Simulation summary

| crystal | case | functional | remark | result |
|---|---|---|---|---|
| thermal ALD of CoSi on Co/Si-terminated CoSi(100) from Co(acac)3, then Si2Cl6, then H2 | doses: 10 Pa for 2 s then 100 Pa for 10 s then 100 Pa for 10 s, with 5 s purges, acac: acetylacetonate | a mean-field microkinetic model on r2SCAN+rVV10//rev-vdW-DF2 (worse than guessing on published processes) | this model missed its lab check; the model has no sink for the precursor's carbon, so any that stays limits growth; some by-products' volatility is assumed; the slab's lower magnetic state isn't used; no growth of CoSi, with solid SiO2 favoured; that may be false, as this functional puts deposition too far uphill; not yet steady | net growth per cycle (GPC) of Co at 100 °C 0.00 atoms/nm²; net growth per cycle (GPC) of Si at 100 °C 0.013 atoms/nm² |
| thermal ALD of CoSi2 on Si-terminated CoSi2(111) from Co(EtCp)2, then Si3H8 | doses: 10 Pa for 2 s then 100 Pa for 10 s, with 5 s purges | a mean-field microkinetic model on rev-vdW-DF2 (worse than guessing on published processes) | this model missed its lab check; growth from the precursor alone may be false; the model has no sink for the precursor's carbon, so any that stays limits growth; no growth of CoSi2, with solid SiC favoured; that may be false, as this functional puts deposition too far uphill | net growth per cycle (GPC) of Co at 100 °C 0.00 atoms/nm²; net growth per cycle (GPC) of Si at 100 °C 0.00 atoms/nm²; net growth per cycle (GPC) of Co at 200 °C 0.00 atoms/nm²; net growth per cycle (GPC) of Si at 200 °C 0.00 atoms/nm² |